Calculated properties

Ir2AgZn9 in P4/mmm, Ni incorporated on the Zn sublattice (Ni_Zn) (site 1 of 4), substituted fraction x = 1/36 by r²SCAN => ΔE_sub -0.21 eV
MgZr3Pt2PdAl2 (010) in Amm2, film thickness 18.6 Å by DFT-LDA => calculated band gap 0.00 eV
MgBi2 in C2/m by MACE-MPA-0 (machine-learned potential) (remark: doubtful: it relaxed to a cell whose proportions differ from the given one's by over 8%) => ΔEf -0.06 eV per atom
Y2Sc3 (110) in I4/mmm, film thickness 4.8 Å by GGA-PBEsol => average distance from each atom to its closest neighbor 3.064 Å, extent of the slab's atomic coordinates along the surface normal 2.341 Å, shortest interatomic distance 2.980 Å
LuSeH in P-6m2 by GGA-PBEsol => elastic stiffness c44 80.09 GPa, ν (Hill average) 0.183, vL (polycrystal) 4.564 km s⁻¹, polycrystalline transverse sound velocity 2.843 km s⁻¹, Debye temperature ΘD from the average sound velocity 378.5 K
InSb3S6 in Cmc21, sheet, 2 layers by TASK => directional harmonic mean hole mass ⟨1/mh*⟩⁻¹ 1.071 m₀
IrAsTe (010) in Pca2_1, film thickness 12.3 Å by TASK => CBM depth below vacuum 4.00 eV
PdPt7Sn in Imm2 by r²SCAN => average DOS within approximately ±0.4 eV of the Fermi level 0.918 states/eV per atom, formation energy referenced to the I4/mmm phases of Pd8Sn and Pt8Sn -0.902 meV atom⁻¹